{"compound": "stannite Cu2ZnGeS4", "space_group": "I-42m", "system": "temperature: 300, mass of: S, mass: 127.6", "method": "Boltzmann equation in r2SCAN, with S's mass set to 127.6", "off-diagonal share of the phonon thermal conductivity at 300 K from r2SCAN Boltzmann transport with one atomic species assigned a different mass [%]": 1.62, "r2SCAN BTE 4ph share of heat-carrying phonon scattering at T = 300 K with mass substitution on one element [%]": 15.4, "phonon mean free path at 50% cumulative lattice thermal conductivity at 300 K (BTE, r2SCAN, one element's mass changed) [nm]": 99.2, "κL along a at 300 K (BTE, r2SCAN, one element's mass modified) [W/mK]": 9.31, "κl,b (300 K, BTE, r2SCAN, mass substitution on one element) [W/mK]": 9.31, "phonon thermal conductivity in the c direction at 300 K from the BTE with r2SCAN force constants and one element assigned a different mass [W/mK]": 7.68}
{"compound": "tetragonal AgPN2", "space_group": "I-42d", "system": "temperature: 300, mass of: Ag, mass: 63.5", "method": "Boltzmann equation in r2SCAN+rVV10, with Ag's mass set to 63.5", "off-diagonal share of the phonon thermal conductivity at 300 K from r2SCAN Boltzmann transport with one atomic species assigned a different mass [%]": 3.00, "r2SCAN BTE 4ph share of heat-carrying phonon scattering at T = 300 K with mass substitution on one element [%]": 15.0, "phonon mean free path at 50% cumulative lattice thermal conductivity at 300 K (BTE, r2SCAN, one element's mass changed) [nm]": 119.1, "κL along a at 300 K (BTE, r2SCAN, one element's mass modified) [W/mK]": 14.12, "κl,b (300 K, BTE, r2SCAN, mass substitution on one element) [W/mK]": 14.12, "phonon thermal conductivity in the c direction at 300 K from the BTE with r2SCAN force constants and one element assigned a different mass [W/mK]": 14.16}
{"compound": "cubic lutetium pyrogermanate", "system": "temperature: 300, mass of: Ge, mass: 118.7", "method": "Boltzmann equation in r2SCAN, with Ge's mass set to 118.7", "off-diagonal share of the phonon thermal conductivity at 300 K from r2SCAN Boltzmann transport with one atomic species assigned a different mass [%]": 14.76, "r2SCAN BTE 4ph share of heat-carrying phonon scattering at T = 300 K with mass substitution on one element [%]": 17.0, "phonon mean free path at 50% cumulative lattice thermal conductivity at 300 K (BTE, r2SCAN, one element's mass changed) [nm]": 28.2, "κL along a at 300 K (BTE, r2SCAN, one element's mass modified) [W/mK]": 4.42, "κl,b (300 K, BTE, r2SCAN, mass substitution on one element) [W/mK]": 4.42, "phonon thermal conductivity in the c direction at 300 K from the BTE with r2SCAN force constants and one element assigned a different mass [W/mK]": 4.42}
{"compound": "MgHgSi2P4", "space_group": "I-4", "system": "temperature: 300, grain: 20, mass of: Hg, mass: 24.3", "method": "Boltzmann equation in r2SCAN, with Hg's mass set to 24.3", "off-diagonal share of the phonon thermal conductivity at 300 K from r2SCAN Boltzmann transport with one atomic species assigned a different mass [%]": 1.01, "r2SCAN BTE 4ph share of heat-carrying phonon scattering at T = 300 K with mass substitution on one element [%]": 12.2, "phonon mean free path at 50% cumulative lattice thermal conductivity at 300 K (BTE, r2SCAN, one element's mass changed) [nm]": 182.1, "κL along a at 300 K (BTE, r2SCAN, one element's mass modified) [W/mK]": 16.33, "κl,b (300 K, BTE, r2SCAN, mass substitution on one element) [W/mK]": 16.33, "phonon thermal conductivity in the c direction at 300 K from the BTE with r2SCAN force constants and one element assigned a different mass [W/mK]": 17.09}
{"compound": "ZnInPSe", "space_group": "R3m", "system": "temperature: 300, mass of: Se, mass: 32.1", "method": "Boltzmann equation in r2SCAN, with Se's mass set to 32.1", "off-diagonal share of the phonon thermal conductivity at 300 K from r2SCAN Boltzmann transport with one atomic species assigned a different mass [%]": 0.56, "r2SCAN BTE 4ph share of heat-carrying phonon scattering at T = 300 K with mass substitution on one element [%]": 20.1, "phonon mean free path at 50% cumulative lattice thermal conductivity at 300 K (BTE, r2SCAN, one element's mass changed) [nm]": 379.6, "κL along a at 300 K (BTE, r2SCAN, one element's mass modified) [W/mK]": 23.60, "κl,b (300 K, BTE, r2SCAN, mass substitution on one element) [W/mK]": 23.60, "phonon thermal conductivity in the c direction at 300 K from the BTE with r2SCAN force constants and one element assigned a different mass [W/mK]": 24.14}
{"compound": "zinc blende GeSi", "system": "temperature: 300, mass of: Si, mass: 72.6", "method": "Boltzmann equation in r2SCAN, with Si's mass set to 72.6", "off-diagonal share of the phonon thermal conductivity at 300 K from r2SCAN Boltzmann transport with one atomic species assigned a different mass [%]": 0.00, "r2SCAN BTE 4ph share of heat-carrying phonon scattering at T = 300 K with mass substitution on one element [%]": 8.0, "phonon mean free path at 50% cumulative lattice thermal conductivity at 300 K (BTE, r2SCAN, one element's mass changed) [nm]": 298.9, "κL along a at 300 K (BTE, r2SCAN, one element's mass modified) [W/mK]": 79.25, "κl,b (300 K, BTE, r2SCAN, mass substitution on one element) [W/mK]": 79.25, "phonon thermal conductivity in the c direction at 300 K from the BTE with r2SCAN force constants and one element assigned a different mass [W/mK]": 79.25}
{"compound": "tetragonal MgBeTe2", "space_group": "I-42d", "system": "temperature: 300, mass of: Mg, mass: 112.4", "method": "Boltzmann equation in r2SCAN+rVV10, with Mg's mass set to 112.4", "off-diagonal share of the phonon thermal conductivity at 300 K from r2SCAN Boltzmann transport with one atomic species assigned a different mass [%]": 1.33, "r2SCAN BTE 4ph share of heat-carrying phonon scattering at T = 300 K with mass substitution on one element [%]": 8.6, "phonon mean free path at 50% cumulative lattice thermal conductivity at 300 K (BTE, r2SCAN, one element's mass changed) [nm]": 116.3, "κL along a at 300 K (BTE, r2SCAN, one element's mass modified) [W/mK]": 7.76, "κl,b (300 K, BTE, r2SCAN, mass substitution on one element) [W/mK]": 7.76, "phonon thermal conductivity in the c direction at 300 K from the BTE with r2SCAN force constants and one element assigned a different mass [W/mK]": 6.49}
{"compound": "tetragonal CaCu2O4", "space_group": "I41/a", "system": "temperature: 300, mass of: O, mass: 64.0", "method": "Boltzmann equation in r2SCAN, with O's mass set to 64", "off-diagonal share of the phonon thermal conductivity at 300 K from r2SCAN Boltzmann transport with one atomic species assigned a different mass [%]": 3.41, "r2SCAN BTE 4ph share of heat-carrying phonon scattering at T = 300 K with mass substitution on one element [%]": 4.1, "phonon mean free path at 50% cumulative lattice thermal conductivity at 300 K (BTE, r2SCAN, one element's mass changed) [nm]": 45.0, "κL along a at 300 K (BTE, r2SCAN, one element's mass modified) [W/mK]": 8.10, "κl,b (300 K, BTE, r2SCAN, mass substitution on one element) [W/mK]": 8.10, "phonon thermal conductivity in the c direction at 300 K from the BTE with r2SCAN force constants and one element assigned a different mass [W/mK]": 11.82}
{"compound": "tetragonal CuInSiTe4", "space_group": "I-4", "system": "temperature: 300, mass of: Te, mass: 32.1", "method": "Boltzmann equation in r2SCAN, with Te's mass set to 32.1", "off-diagonal share of the phonon thermal conductivity at 300 K from r2SCAN Boltzmann transport with one atomic species assigned a different mass [%]": 1.01, "r2SCAN BTE 4ph share of heat-carrying phonon scattering at T = 300 K with mass substitution on one element [%]": 11.5, "phonon mean free path at 50% cumulative lattice thermal conductivity at 300 K (BTE, r2SCAN, one element's mass changed) [nm]": 131.4, "κL along a at 300 K (BTE, r2SCAN, one element's mass modified) [W/mK]": 5.28, "κl,b (300 K, BTE, r2SCAN, mass substitution on one element) [W/mK]": 5.28, "phonon thermal conductivity in the c direction at 300 K from the BTE with r2SCAN force constants and one element assigned a different mass [W/mK]": 6.58}
{"compound": "BeZnSi2P4", "space_group": "I-4", "system": "temperature: 300, grain: 20, mass of: Zn, mass: 28.1", "method": "Boltzmann equation in r2SCAN, with Zn's mass set to 28.1", "off-diagonal share of the phonon thermal conductivity at 300 K from r2SCAN Boltzmann transport with one atomic species assigned a different mass [%]": 0.13, "r2SCAN BTE 4ph share of heat-carrying phonon scattering at T = 300 K with mass substitution on one element [%]": 5.2, "phonon mean free path at 50% cumulative lattice thermal conductivity at 300 K (BTE, r2SCAN, one element's mass changed) [nm]": 402.2, "κL along a at 300 K (BTE, r2SCAN, one element's mass modified) [W/mK]": 66.00, "κl,b (300 K, BTE, r2SCAN, mass substitution on one element) [W/mK]": 66.00, "phonon thermal conductivity in the c direction at 300 K from the BTE with r2SCAN force constants and one element assigned a different mass [W/mK]": 67.02}
{"compound": "AgMg2InS4", "space_group": "Pmn21", "system": "temperature: 300, mass of: Ag, mass: 300.0", "method": "Boltzmann equation in r2SCAN, with Ag's mass set to 300", "off-diagonal share of the phonon thermal conductivity at 300 K from r2SCAN Boltzmann transport with one atomic species assigned a different mass [%]": 6.29, "r2SCAN BTE 4ph share of heat-carrying phonon scattering at T = 300 K with mass substitution on one element [%]": 22.3, "phonon mean free path at 50% cumulative lattice thermal conductivity at 300 K (BTE, r2SCAN, one element's mass changed) [nm]": 48.6, "κL along a at 300 K (BTE, r2SCAN, one element's mass modified) [W/mK]": 2.78, "κl,b (300 K, BTE, r2SCAN, mass substitution on one element) [W/mK]": 1.68, "phonon thermal conductivity in the c direction at 300 K from the BTE with r2SCAN force constants and one element assigned a different mass [W/mK]": 2.03}
{"compound": "rhombohedral Sr2Zr7O16", "space_group": "R-3", "system": "temperature: 300, mass of: Sr, mass: 137.3", "method": "Boltzmann equation in r2SCAN, with Sr's mass set to 137.3", "off-diagonal share of the phonon thermal conductivity at 300 K from r2SCAN Boltzmann transport with one atomic species assigned a different mass [%]": 13.54, "r2SCAN BTE 4ph share of heat-carrying phonon scattering at T = 300 K with mass substitution on one element [%]": 3.7, "phonon mean free path at 50% cumulative lattice thermal conductivity at 300 K (BTE, r2SCAN, one element's mass changed) [nm]": 40.9, "κL along a at 300 K (BTE, r2SCAN, one element's mass modified) [W/mK]": 4.67, "κl,b (300 K, BTE, r2SCAN, mass substitution on one element) [W/mK]": 4.67, "phonon thermal conductivity in the c direction at 300 K from the BTE with r2SCAN force constants and one element assigned a different mass [W/mK]": 5.40}